{"formula": "monoclinic Ge₂HfSi₂Ti(100) surface", "sg": "C2", "case": "4.4 Å thick film", "xc": "GGA-PBEsol", "surface energy [J/m2]": 1.5}
{"formula": "trigonal Y₂CH₂(112̄0) surface", "sg": "P3̄m1", "case": "3.6 Å thick film", "xc": "revPBE", "remark": "doubtful: it includes the strain energy of another functional's geometry", "surface energy [J/m2]": 1.2}
{"formula": "rock-salt RbH", "sg": "Fm-3m", "case": "(110) surface, 6.3 Å film", "xc": "PET-OMAD-S (machine-learned potential)", "surface energy [J/m2]": 0.3}
{"formula": "orthorhombic CGe₂Si₂Sn(100) surface", "sg": "Imm2", "case": "7.5 Å thick film", "xc": "LDA", "surface energy [J/m2]": 1.3}
{"formula": "monoclinic GeO₄Si(100) surface", "sg": "P2₁", "case": "8.8 Å thick film", "xc": "GGA-PBEsol", "remark": "doubtful: it includes the strain energy of another functional's geometry", "surface energy [J/m2]": 1.2}
{"formula": "monoclinic Co₂GeSi(100) surface", "sg": "P2₁", "case": "8.9 Å thick film", "xc": "PW91", "remark": "doubtful: it includes the strain energy of another functional's geometry", "surface energy [J/m2]": 1.3}
{"formula": "rhombohedral GST124(101̄1) surface", "sg": "R3̄m", "case": "7.3 Å thick film", "xc": "GGA-PBE", "surface energy [J/m2]": 0.2}
{"formula": "zinc-blende ZnS", "sg": "F-43m", "case": "(110) surface, 11.6 Å film", "xc": "PET-OMAD-S (machine-learned potential)", "surface energy [J/m2]": 0.5}
{"formula": "tetragonal dinickel boride(101) surface", "sg": "I4/mcm", "case": "6.4 Å thick film", "xc": "vdW-DF-cx", "remark": "doubtful: it includes the strain energy of another functional's geometry", "surface energy [J/m2]": 2.8}
{"formula": "monoclinic AlInO₃(001) surface", "sg": "C2/m", "case": "17.6 Å thick film", "xc": "MACE-MPA-0 (machine-learned potential)", "surface energy [J/m2]": 1.4}
{"formula": "trigonal AlGaNP(112̄0) surface", "sg": "P3m1", "case": "5.2 Å thick film", "xc": "PET-OMAD-S+D3(BJ) (machine-learned potential)", "surface energy [J/m2]": 1.1}
{"formula": "orthorhombic AlAsPSc(100) surface", "sg": "Pmn2₁", "case": "8.2 Å thick film", "xc": "PET-MAD-S 1.6 (machine-learned potential)", "remark": "doubtful: the cells may differ in a second way, such as a distortion that only some of them made, so their differences needn't come from the stated change", "surface energy [J/m2]": 0.5}